{"compound": "interstitial H in amorphous In-Hf oxide (In:Hf = 5:1)", "system": "charge -1, as a hydroxyl whose O is bonded to In at 2.15 Å, In at 2.20 Å, In at 2.64 Å, with the next O 1.72 Å from H", "method": "r²SCAN", "remark": "a learned potential made the glass; this method's wavenumbers just missed their lab check", "harmonic O-H stretch wavenumber [cm-1]": 3197, "O-H bond length [Å]": 0.989, "Bader charge of H [e]": 0.61}